Calculated properties

Within rev-vdW-DF2, CCHCCH(O)CH2CH2CC adsorbed on the Ir(100) surface is found to have a shortest C–Ir bond length between adsorbate and surface of 1.94 Å, a shortest O–Ir bond length between adsorbate and surface of 2.07 Å, a longest C–C bond in the adsorbed species of 1.55 Å and an intra-adsorbate C–O bond length of 1.44 Å.